{"formula": "Ru", "sg": "P63/mmc", "case": "(0001) cleavage through a layer of interstitial C, 3.95 C atoms/nm² (1 per 4 primitive surface cells), charge-neutral supercell, cleaved between atomic layers 2.13 Å apart", "xc": "RPBE on rescaled r2SCAN geometries", "remark": "not checked against measurements", "rigid ΔW_sep per C atom (doped minus pure crystal) [eV]": -0.66, "maximum traction under rigid separation (estimated at the r2SCAN peak-traction opening) [GPa]": 36.7, "relative change in cohesive strength vs. the pure crystal (estimated at the r2SCAN peak-stress separation) [%]": 5.0}